Simulation summary

MACE-MPA-0 (machine-learned potential) run on YbAgBi [P63mc] finished: mean atomic volume = 26.5 Å^3/atom
r²SCAN+rVV10 run on Mn8Ge [I4/mmm] finished: mean atomic volume = 10.7 Å^3/atom